Calculated properties

Pt_4 on β-Si3N4(10-10) (4.5 NH2 nm⁻² and 4.5 NH nm⁻²) was studied in r2SCAN+rVV10 (remark: this method missed its lab check; reactions weren't searched for, so a lower one may exist), where its relative energy of the surface-bond-cleaving geometry versus the lowest-lying intact geometry equals -0.69 eV.
Fe_6/RuO2(110) (clean surface) was studied in DFT-PBEsol (remark: the slab's magnetism may be an artefact; the same calculation in r2SCAN+rVV10 missed its lab check; reactions weren't searched for, so a lower one may exist), where its relative energy of the surface-bond-cleaving geometry versus the lowest-lying intact geometry equals -0.28 eV.
a cluster of 2 Au atoms on W(110) precovered with 0.5 ML of O at threefold sites in a (2×1) pattern was studied in r2SCAN+rVV10 (remark: this method missed its lab check; reactions weren't searched for, so a lower one may exist), where its relative energy of the surface-bond-cleaving geometry versus the lowest-lying intact geometry equals 0.13 eV.
Re_6 cluster on α-cristobalite SiO2(101) with 4.9 single silanols per nm² was studied in r2SCAN+rVV10 (remark: this method missed its lab check; reactions weren't searched for, so a lower one may exist), where its relative energy of the surface-bond-cleaving geometry versus the lowest-lying intact geometry equals -2.24 eV.
a 4-atom W cluster on bare C54-TiSi2(001) was studied in r2SCAN+rVV10 (remark: the thin slab distorts; the surface is metastable, as it has a lower form; this method missed its lab check; reactions weren't searched for, so a lower one may exist), where its relative energy of the surface-bond-cleaving geometry versus the lowest-lying intact geometry equals -3.60 eV.
Within r2SCAN+rVV10, W_5/NiAl(110) (clean surface) (remark: this method missed its lab check; reactions weren't searched for, so a lower one may exist) is found to have a relative energy of the surface-bond-cleaving geometry versus the lowest-lying intact geometry of -0.11 eV.
Within r2SCAN+rVV10, Ag(111)-supported Ti6 cluster (remark: this method missed its lab check; reactions weren't searched for, so a lower one may exist) is found to have a relative energy of the surface-bond-cleaving geometry versus the lowest-lying intact geometry of -1.09 eV.
Cu_4 on NH-terminated TiN(111), NH filling every site of the next N layer was studied in r2SCAN+rVV10 (remark: an idealized termination; this method missed its lab check; reactions weren't searched for, so a lower one may exist), where its relative energy of the surface-bond-cleaving geometry versus the lowest-lying intact geometry equals -0.95 eV.
Within r2SCAN+rVV10, W_6/IrO2(110) (clean surface) (remark: the thin slab distorts; this method missed its lab check; reactions weren't searched for, so a lower one may exist) is found to have a relative energy of the surface-bond-cleaving geometry versus the lowest-lying intact geometry of -4.42 eV.